- (100) Au$_3$TaTe$_4$ surface [P-43m]: r2SCAN+rVV10 surface energy per unit area 0.4 J/m²
- (112) AgCsF$_2$ surface [P4/mmm]: DFT (r2SCAN) (remark: perhaps lowered by a distortion) surface energy per unit area 0.2 J/m²
- Ag2CdSiTe2Se2 [C2], (100) surface: r2SCAN+rVV10 surface energy per unit area 0.3 J/m²
- DyNiB4 [I4/mmm], (111) surface, no spin: DFT (r2SCAN) surface energy per unit area 2.0 J/m²
- Ir3B2 [R-3c], (11-20) surface: DFT (r2SCAN) surface energy per unit area 1.5 J/m²
- (121) Au$_2$Cs surface [Pmma]: r2SCAN+rVV10 surface energy per unit area 0.5 J/m²
- verbeekite (PdSe$_2$), (110) slab: DFT (r2SCAN) surface energy per unit area 0.7 J/m²
- (001) BeF$_4$LiNa surface [Pnma]: DFT (r2SCAN) surface energy per unit area 0.6 J/m²
- (11-20) AlF$_6$In surface [R-3]: DFT (r2SCAN) surface energy per unit area 0.9 J/m²
- Mg2SeS [R3m], (01-18) surface: DFT (r2SCAN) surface energy per unit area 0.6 J/m²
- (11-1) Cs$_4$S$_3$Te$_3$ surface [P1]: r2SCAN+rVV10 surface energy per unit area 0.3 J/m²
- (001) ClO$_4$Sb$_2$Y surface [P42$_1$2]: DFT (r2SCAN) surface energy per unit area 0.2 J/m²
- (0001) BBeGaO$_4$ surface [R-3]: DFT (r2SCAN) surface energy per unit area 1.0 J/m²
- (102) Cu$_4$Se$_2$TeTl surface [P4/mmm]: DFT (r2SCAN) surface energy per unit area 0.3 J/m²
- ErHg3 [P63/mmc], (20-21) surface: DFT (r2SCAN) surface energy per unit area 0.8 J/m²
- (201) ullmannite-type IrSbSe surface [P2$_1$3]: DFT (r2SCAN) surface energy per unit area 1.4 J/m²
- (01-13) B$_2$S$_4$W surface [P3m1]: r2SCAN+rVV10 (remark: may be polar) surface energy per unit area 1.0 J/m²
- (112) Ba$_3$O$_5$Si surface [I4/mcm]: DFT (r2SCAN) surface energy per unit area 0.8 J/m²
- (11-23) HgIn$_4$P$_4$S surface [R3m]: r2SCAN+rVV10 surface energy per unit area 0.8 J/m²
- LuGaO3 [P63/mmc], (20-21) surface: DFT (r2SCAN) (remark: may be polar) surface energy per unit area 1.3 J/m²
- LiBeP [P63mc], (11-20) surface: r2SCAN+rVV10 surface energy per unit area 1.1 J/m²
- (112) CaPb$_4$Te$_5$ surface [I4/m]: r2SCAN+rVV10 surface energy per unit area 0.4 J/m²
- (0001) AlB$_{12}$Mg$_3$Ti$_2$ surface [P6mm]: DFT (r2SCAN) surface energy per unit area 2.0 J/m²
- (114) Au$_2$CaGa$_8$ surface [I4/mmm]: DFT-PBEsol surface energy per unit area 0.8 J/m²